With r²SCAN molecular dynamics, we obtain for the recoil ejection of O from the surface of α-cristobalite SiO$_2$(101) at a coverage of 4.9 Cl/nm² (single trajectory, O bonded to 2 Si atoms of the slab and 1.87 Å lower than the highest atom, given 11.28 eV of kinetic energy along the outward normal, 1.63 nm² supercell, T = 0 K) a magnetic moment within the O's atomic spheres (at 90.35 fs) of 1.53 μB, a magnetic moment within the O's atomic spheres (at 117.35 fs) of 1.54 μB and a magnetic moment within the O's atomic spheres (at 141.35 fs) of 1.56 μB.